DFT results

formula  system  method  remark  result
Si-H bond cleavage in Si(GeH3)F2-H (a cluster model of SiGe) by F⁻ in aqueous solution  3 further explicit waters, etchant at 1 mol/L, associative path  DLPNO-CCSD(T)/CBS//B3LYP-D4 plus ωB97M-V/SMD solvation  this method missed its lab check  Gibbs energy of the fourth transition state relative to the separated reactants (Si-H breaks and 3 H transfers, 25 °C) 83.7 kJ/mol; Gibbs free energy of the product complex relative to the separated reactants at 25 °C -102.7 kJ/mol
Si-N hydrolysis in SiF3-NHSiH3 (SiN cluster model, aqueous, ethylenediamine-assisted)  3 further explicit waters, etchant at 1 mol/L, associative path  r2SCAN-D4/SMD//B3LYP-D4  this method missed its lab check; in ωB97M-V/SMD it lies below a neighboring minimum, so is no barrier from that side  fourth transition-state free energy with respect to infinitely separated reactants (hydrogen transfer, 25 °C) -30.1 kJ/mol; G_rel of the 5th TS (Si-N bond scission, T = 25 °C, referenced to separated reactants) -25.3 kJ/mol